First-principles data

Task: estimate the DFT (PBEsol) result for monoclinic Y4Te3SeS3 (C2) (remark: doubtful: the cell and its end members may not have kept one structure).
Answer: energy of mixing from Y4Te3S4 and Y4Te3Se4 in the C2/m structure 3.577 meV/atom

Q: What does DFT (PBEsol) give for monoclinic Y4Te3Se2S2 (C2) (remark: doubtful: the cell and its end members may not have kept one structure)?
A: The energy of mixing from Y4Te3S4 and Y4Te3Se4 in the C2/m structure is 12.90 meV/atom.